Computed values

strontium tin oxide (Sr3Sn2O7) (I4/mmm, tetragonal) was studied in DFT-r2SCAN, where its formation energy per atom equals -2.56 eV per atom. Holes in D022 NbAl3 (I4/mmm) was studied in r²SCAN with spin–orbit coupling (remark: The undoped crystal's own electrons and holes change the coefficient by 10 μV/K or more up to 10²¹ per cm³ at 300 K, up to 10²¹ at 600 K and up to 10²¹ at 900 K, and the second set's often at heavier doping and lower temperature too. Those values hang on the overlap, and on giving electrons and holes the same relaxation time. HSE06 gives these bands no gap), where its thermoelectric power at 600 K and a carrier density of 1e+18 cm⁻³ equals 14 uV/K, its thermoelectric power at 600 K and a carrier density of 1e+19 cm⁻³ equals 14 uV/K, its thermoelectric power at 600 K and a carrier density of 1e+20 cm⁻³ equals 18 uV/K and its thermoelectric power at 600 K and a carrier density of 1e+21 cm⁻³ equals 47 uV/K. the Hf-Ni-In-Bi compound Hf2Ni2InBi (I-42d, tetragonal) was studied in DFT-r2SCAN, where its maximum polar-mode LO frequency ω_LO equals 240 cm^-1. Within HSE06 with spin–orbit coupling, electrons in ZnGaAsS (R3m) is found to have a thermoelectric power at 600 K and a carrier density of 1e+18 cm⁻³ of -336 uV/K, a thermoelectric power at 600 K and a carrier density of 1e+19 cm⁻³ of -158 uV/K and a thermoelectric power at 600 K and a carrier density of 1e+20 cm⁻³ of -81 uV/K. Mobile electrons in InBi2S4F (C2/m, monoclinic) was studied in r²SCAN with spin–orbit coupling, where its thermoelectric power at 600 K and a carrier density of 1e+18 cm⁻³ equals -637 uV/K, its thermoelectric power at 600 K and a carrier density of 1e+19 cm⁻³ equals -439 uV/K, its thermoelectric power at 600 K and a carrier density of 1e+20 cm⁻³ equals -245 uV/K and its thermoelectric power at 600 K and a carrier density of 1e+21 cm⁻³ equals -85 uV/K. Mobile electrons in RhYTeO6 (P-31c, trigonal) was studied in r²SCAN with spin–orbit coupling, where its peak τ-scaled power factor σS²/τ at 300 K equals 18 ×10¹⁰ W/(m K² s), its peak τ-scaled power factor σS²/τ at 600 K equals 22 ×10¹⁰ W/(m K² s) and its peak τ-scaled power factor σS²/τ at 900 K equals 22 ×10¹⁰ W/(m K² s). ordered AuSe0.5S0.5 (Cm, monoclinic) was studied in r²SCAN with spin–orbit coupling (remark: The undoped crystal's own electrons and holes change the coefficient by 10 μV/K or more up to 10¹⁸ per cm³ at 300 K, up to 10¹⁹ at 600 K and up to 10²⁰ at 900 K, and the second set's often at heavier doping and lower temperature too. Those values, of which some even have their sign reversed, hang on the gap, and on giving electrons and holes the same relaxation time. r2SCAN usually makes a gap too narrow. HSE06 gives these bands a gap of 0.55 eV), where its intrinsic Seebeck coefficient at 300 K with DOS scattering equals -362 uV/K, its intrinsic Seebeck coefficient at 600 K with DOS scattering equals -215 uV/K and its intrinsic Seebeck coefficient at 900 K with DOS scattering equals -167 uV/K. Within DFT-r2SCAN, strontium copper scandium selenide (SrCuScSe3) (Cmcm, orthorhombic) is found to have an rms displacement of Sr along the a axis at 298 K of 0.088 Å, a root mean square displacement (RMSD) of Sr along the crystallographic b axis at 298 K of 0.107 Å, a u_rms of Sr along c at 298 K of 0.145 Å, an rms displacement of Cu along the a axis at 298 K of 0.120 Å, a root mean square displacement (RMSD) of Cu along the crystallographic b axis at 298 K of 0.116 Å and a u_rms of Cu along c at 298 K of 0.116 Å. Mobile electrons in monoclinic indium germanate was studied in HSE06 with spin–orbit coupling, where its thermoelectric power at 600 K and a carrier density of 1e+18 cm⁻³ equals -420 uV/K, its thermoelectric power at 600 K and a carrier density of 1e+19 cm⁻³ equals -229 uV/K and its thermoelectric power at 600 K and a carrier density of 1e+20 cm⁻³ equals -78 uV/K. orthorhombic VGdO3 was studied in r²SCAN+U, where its average Gd vibrational frequency ω_av equals 131 cm^-1, its average V vibrational frequency ω_av equals 307 cm^-1 and its average O vibrational frequency ω_av equals 426 cm^-1. Within DFT-r2SCAN, titanium cobalt germanide (Ti4Co7Ge6) (Im-3m, cubic) is found to have an orientation-averaged linear expansion coefficient α(300 K) of 10.2 ppm/°C, an average linear thermal expansion coefficient between 300 and 1000 K of 10.8 ppm/°C, a full-QHA average linear expansion coefficient α at 300 K of 10.7 ppm/°C, a Grüneisen parameter γ at 300 K of 1.75, an isochoric temperature derivative of pressure at 300 K of 5.2 MPa/K and a relative volume increase due to zero-point motion of 0.50 % of volume. Mobile electrons in SrGeSe2 (Pmc2_1, orthorhombic) was studied in HSE06 with spin–orbit coupling, where its thermoelectric power at 600 K and a carrier density of 1e+18 cm⁻³ equals -450 uV/K, its thermoelectric power at 600 K and a carrier density of 1e+19 cm⁻³ equals -256 uV/K and its thermoelectric power at 600 K and a carrier density of 1e+20 cm⁻³ equals -96 uV/K.